Computed values

Formula, Space group, Case, Method, Remark, Result, expt.
Hf-Cr-Mn compound Hf2Cr3Mn, No. 166, "uniaxially strained by +3.6% along [11-20], zero transverse strain", r2SCAN, -, minimum optical phonon frequency ω_min at the Γ point (imaginary modes negative) 148.7 1/cm, -
AgAlS2 (silver aluminum sulfide), No. 156, "biaxial ε∥ = -1%, (10-10) plane", PBEsol, -, minimum optical phonon frequency ω_min at the Γ point (imaginary modes negative) 50.82 1/cm, -
Pb2CdSnSe4, R3m, "+1.6% uniaxial strain along [0001], other dimensions held", HSE06, -, minimum optical phonon frequency ω_min at the Γ point (imaginary modes negative) 29.93 1/cm, -
InAl4N2P3, No. 160, "biaxial ε∥ = +3%, (10-10) plane", r2SCAN, -, minimum optical phonon frequency ω_min at the Γ point (imaginary modes negative) 62.50 1/cm, -
D019 Ti3Ga, P63/mmc, -, r2SCAN, -, minimum optical phonon frequency ω_min at the Γ point (imaginary modes negative) 142.3 1/cm, -
Pb4Cd2Se5Te, P-3m1, +1.5% biaxial strain in the (0001) plane, r2SCAN, -, minimum optical phonon frequency ω_min at the Γ point (imaginary modes negative) 22.50 1/cm, -
CdSnSiO5, No. 15, "uniaxially strained by -2.4% along [001], zero transverse strain", r2SCAN, -, "minimum optical phonon frequency ω_min at the Γ point (imaginary modes negative) 25.99 1/cm; relative permittivity εr (electronic contribution, averaged over directions) 3.488; mean long-wavelength refractive index 1.867", -
W-Pd-Ni compound WPdNi, No. 63, -, HSE06, -, minimum optical phonon frequency ω_min at the Γ point (imaginary modes negative) 82.34 1/cm, -
CsAuF6 (cesium gold fluoride), No. 166, -, PBEsol, -, minimum optical phonon frequency ω_min at the Γ point (imaginary modes negative) -28.13 1/cm, -
cubic BaZrO3, No. 221, "uniaxially strained by +2% along [001], zero transverse strain", PBEsol, -, "minimum optical phonon frequency ω_min at the Γ point (imaginary modes negative) 51.18 1/cm; relative permittivity εr (electronic contribution, averaged over directions) 4.935; mean long-wavelength refractive index 2.222; birefringence (ne − no) -0.008", unstrained BaZrO3 (Pm-3m): electronic permittivity = 4
V-Rh-Ni compound V6RhNi, No. 200, -, PBEsol, -, minimum optical phonon frequency ω_min at the Γ point (imaginary modes negative) 147.8 1/cm; e-ph coupling constant 0.474; electron mean free path at 300 K 2.521 nm, -
Y6P3TeS2, C2/m, -, r2SCAN, -, minimum optical phonon frequency ω_min at the Γ point (imaginary modes negative) 98.40 1/cm, -
NbGaF6 (niobium gallium fluoride), No. 148, -, PBEsol, -, "minimum optical phonon frequency ω_min at the Γ point (imaginary modes negative) 11.66 1/cm; relative permittivity εr (electronic contribution, averaged over directions) 2.240; mean long-wavelength refractive index 1.497; birefringence (ne − no) 0.003", -
Zn2AlNO2, Cmc21, -, r2SCAN+D3(BJ), -, "minimum optical phonon frequency ω_min at the Γ point (imaginary modes negative) 115.9 1/cm; relative permittivity εr (electronic contribution, averaged over directions) 4.111; mean long-wavelength refractive index 2.027", -
rock-salt InN, -, +1% strain applied along the [111] axis, GFN1-xTB (tight binding), -, minimum optical phonon frequency ω_min at the Γ point (imaginary modes negative) 253.7 1/cm, -
Cd-Pd-Au compound CdPdAu6, No. 139, under 2 GPa, r2SCAN, -, minimum optical phonon frequency ω_min at the Γ point (imaginary modes negative) 53.28 1/cm, -
MnCo2AuN (manganese cobalt gold nitride), No. 123, same cell size and shape as MnCo2CuN, PET-OMat-S (machine-learned potential), -, minimum optical phonon frequency ω_min at the Γ point (imaginary modes negative) 130.5 1/cm, -
HfZrCN, No. 187, -, PBEsol, -, minimum optical phonon frequency ω_min at the Γ point (imaginary modes negative) 88.26 1/cm; 300 K lattice-scattering resistivity in the basal plane 31.04 micro-ohm cm; phonon-limited electrical resistivity ρc at 300 K 19.11 micro-ohm cm; e-ph coupling constant 0.393; electron mean free path at 300 K 7.737 nm, -
ZrTiS4Br4, No. 5, -, MACE-MPA-0+D3(BJ) (machine-learned potential), -, minimum optical phonon frequency ω_min at the Γ point (imaginary modes negative) 61.49 1/cm, -
open-framework Si (Si24), -, +1.6% strain applied along the [010] axis, spline MEAM (force field), -, minimum optical phonon frequency ω_min at the Γ point (imaginary modes negative) 68.59 1/cm, -
Cd3Zn2STe4, No. 8, "under biaxial strain of -3.6% in the (010) plane, other dimensions fixed", HSE06, -, minimum optical phonon frequency ω_min at the Γ point (imaginary modes negative) 28.91 1/cm, -
V-Cr compound V7Cr, No. 139, "biaxial ε∥ = -1.5%, (001) plane", PET-MAD-S 1.6 (machine-learned potential), -, minimum optical phonon frequency ω_min at the Γ point (imaginary modes negative) 155.0 1/cm, -
MgCdZn5O7 (magnesium cadmium zinc oxide), No. 160, -, PBEsol, -, minimum optical phonon frequency ω_min at the Γ point (imaginary modes negative) 31.21 1/cm, -
Ba2OsBiO6, R-3, -, HSE06, not the ground state, minimum optical phonon frequency ω_min at the Γ point (imaginary modes negative) 33.56 1/cm, -